Calculated properties

DFT-r2SCAN run on Ca-Pt-Ag compound Ca2PtAg (space group P2_1/m) finished: field gradient Vzz (Pt) = 10.4 ×10²¹ V/m², field gradient's asymmetry (Pt) = 0.13
DFT-r2SCAN run on Zr-Au-Zn compound ZrAu2Zn (space group Pmmn), 197Au Mössbauer spectroscopy finished: quadrupole splitting (Au) = 0.25 mm/s, field gradient Vzz (Au) = 2.33 ×10²¹ V/m², field gradient's asymmetry (Au) = 0.28
DFT-r2SCAN run on Hf-Au-Ga compound HfAuGa2 (space group P4/mmm) finished: quadrupole coupling size (Au) = 243 MHz, highest NQR line (Au) = 122 MHz
r²SCAN+rVV10 shifted to the HSE06 gap run on KAg5Cl8 (space group P-1) finished: direct absorption at 589 nm = 14 per μm
r²SCAN with spin–orbit coupling run on Fe-Cu-Al compound Fe4CuAl5 (space group P4/mmm) finished: magnetic anisotropy constant = 0.38 MJ/m³, magnetic anisotropy energy = 0.073 meV per magnetic atom
DFT-r2SCAN run on sodium copper fluoride Na6CuF12 (space group R-3) finished: magnetic moment = 0.26 μB/atom
r²SCAN with HSE06 band edges run on clinopyroxene MgGeO3 (space group C2/c), antisite germanium on the magnesium sublattice, Wyckoff 4e, fractional coordinates (0, 0.09, 0.25), defect formation energy minimized over allowed chemical potentials (remark: further charges may be stable) finished: formation energy with Fermi level in mid gap = 0.10 eV
DFT-r2SCAN run on Nb5Cu4Si4 (space group I4/m), neutral Nb vacancy, site 2a at 0 0 0, Nb-rich (remark: ends as Cu on Nb's site, 4.4 Å from a vacancy of Cu) finished: change of net moment = 0.0 μB
DFT-r2SCAN run on Fe4Ir2InSi (space group P-4m2) finished: field gradient Vzz (Si) = -0.11 ×10²¹ V/m²
r²SCAN+rVV10 run on cesium mercury chloride Cs2HgCl (space group Cmcm) finished: field gradient Vzz (Hg) = 16.8 ×10²¹ V/m², field gradient's asymmetry (Hg) = 0.56, quadrupole coupling size (Hg) = 158 MHz, highest NQR line (Hg) = 82.8 MHz
r²SCAN with HSE06 band edges run on HgCuAgSiSe4 (space group I-4), manganese at the copper position, under the most favorable growth conditions for the defect (remark: further charges may be stable) finished: formation energy with Fermi level in mid gap = 0.02 eV
GW (G0W0 from r²SCAN) run on silver mercury aluminum selenide AgHg2AlSe4 (space group I-42m) finished: computed band gap = 1.10 eV
DFT-r2SCAN run on K2ZnGe2O6 (space group C2221) finished: rms displacement along one axis at 0 K (K) = 0.067 Å, rms displacement along one axis at 0 K (Zn) = 0.044 Å, rms displacement along one axis at 0 K (Ge) = 0.039 Å, rms displacement along one axis at 0 K (O) = 0.065 Å
DFT-r2SCAN run on lanthanum indium iridium oxide LaInIrO6 (space group P-31c) finished: computed band gap = 0.68 eV
DFT-r2SCAN run on copper zinc aluminum sulfide CuZn2AlS4 (space group I-42m), neutral missing aluminum atom, Al-rich limit (remark: ends as Cu on Al's site beside a vacancy of Cu) finished: formation energy = 4.23 eV
r²SCAN with spin–orbit coupling run on Ta2MnFe (space group Fm-3m) finished: orbital moments (spins along c, Mn) = -0.007 μB